Calculated properties

ScTaPt4 (space group #12)
functional: r²SCAN
mean Bader basin volume (Sc): 9.6 Å³
mean Bader basin volume (Ta): 12.3 Å³
mean Bader basin volume (Pt): 18.8 Å³

Li2CuCl4 (space group C2/m)
functional: r²SCAN
electron mass (at 7° from [101]): 24 m_e
electron mass (along b): 25 m_e